Simulation summary

GeHg₂Se (Pmn2₁); r²SCAN+rVV10; reflectance at 450 nm 50 %; reflectance at 550 nm 54 %; reflectance at 633 nm 49 %; reflectance at 650 nm 49 %